Simulation summary

Within rev-vdW-DF2, Si2Cl6 on CH3O-covered, Si-terminated NbSi2(10-12) (CH3O coverage 3.9 nm⁻²) (supercell area of 1.53 nm²) (remark: this method missed its lab check on clean surfaces; the surface itself rearranges; the layer rearranges into a higher form than its reference, and a lower one may exist; an adsorbed state may be short-lived; it binds differently on the clean surface) is found to have a change in adsorption energy from the clean surface (positive if weaker) of -0.25 eV. Within r2SCAN + T-matrix, interstitial H in BN in F-43m (charge -1) (remark: not checked against measurements; the defect's scattering is probably a little low; a weak resonance can come from the cell's size) is found to have a resonant phonon-scattering frequency of 10 THz. Cu on Hf's site in HfZrO4 in Pc (polar orthorhombic phase, Hf and Zr in alternate (001) planes, charge -1, spin 1, about C1 symmetry, nucleus: Cu with 5 O at 1.93 to 2.09 Å, part of the defect and with the most spin) was studied in DD-PBE0 on HSE06 geometries, where its net spin on the atom (in its Voronoi cell) equals 0.999 electrons. Within LC-ωPBE-D3(BJ)/SMD//B3LYP-D4, the aqueous cleavage of the In-P bond of InCl2(H2O)-PH2 (a cluster model of InP) by water (3 further explicit waters, in pure water, hydrolysis) (remark: this method missed its lab check; the metal has fewer neighbors than in many solids, so may react far more easily than its film; the metal may hold too few waters; ωB97M-V's barriers on metals are below measured ones) is found to have a Gibbs energy barrier at 25 °C (largest rise from the reactants or any minimum reached first) of 65.6 kJ/mol and a log10 of the Eyring rate per bond in s⁻¹ (25 °C, in pure water) of 1.3. N in an interstitial position in cubic gallium(III) arsenide (charge -1, atom: As with 1 N at 1.84 Å and 3 Ga at 2.37 to 2.69 Å, 1.8 Å from the defect) was studied in HSE06 ΔSCF on r2SCAN geometries (remark: such values missed their lab check; one k-point can split like atoms by about 0.3 eV), where its core-level As 3d binding-energy shift (relative to the perfect crystal) equals -0.84 eV. Within DD-r2SCAN, an Ir substitutional on Al in corundum (aluminium oxide) (spin-polarized, total moment 2 μB at charge state -2 and 1 μB at charge state -3) (remark: one charge is never the lowest (negative U); the spin is unsure) is found to have a transition level above valence band (-2/-3) of 8.34 eV and a transition level below conduction band (-2/-3) of 1.81 eV. Within HSE06 on r2SCAN geometries, a Ga atom (bonded to 4 O; to 5 O without the defect; 2.23 Å from the defect) at an O vacancy holding one H (charge +1; as H on metal; the missing O was bonded to 4 Ga; nearest metals Ga at 1.8 Å, Ga at 2.1 Å, Ga at 2.2 Å, Ga at 2.3 Å and Ga at 3.4 Å) in amorphous Ga2O3 (remark: such values missed their lab check; a learned potential made the glass) is found to have a quadrupole coupling C_Q of ⁷¹Ga of -17.6 MHz. a polar o-phase (Pca21) ZrO2 (110) film with 8 layers of metal ions and vacuum on both sides (polar along c, 1 × (2 N in place of 3 O) on each face of the 37 Å² cell) was studied in one-shot HSE06 on r2SCAN+rVV10 orbitals and geometries (remark: not checked against measurements), where its surface energy (mean of both faces, relative to the crystal and free NH3 and H2O at 0 K) equals 3.32 J/m², its energy relative to the bulk monoclinic (P21/c) phase and free NH3 and H2O at 0 K equals 1025.4 meV per cation, its energy of the crystal that it was cut from relative to the bulk monoclinic (P21/c) phase equals 62.4 meV per cation, its energy change from the bare film (per 3 O replaced by 2 N, taking up NH3 and giving off H2O, negative if favorable) equals 4.151 eV and its change in ionisation energy from the bare film (from the bulk band edge, mean of both faces) equals -0.15 eV.